DFT results

- Co$_2$PtCu in Pmmm: PET-OMat-S (machine-learned potential) shear modulus (VRH average) 81.66 GPa, Young's modulus (Voigt–Reuss–Hill average) 213.5 GPa, Hill-averaged Poisson ratio 0.307, longitudinal sound speed in the polycrystalline material 4.837 km/s, transverse wave speed c$_T$ in a polycrystalline solid 2.553 km/s, θ$_D$ from the mean sound velocity 366.4 K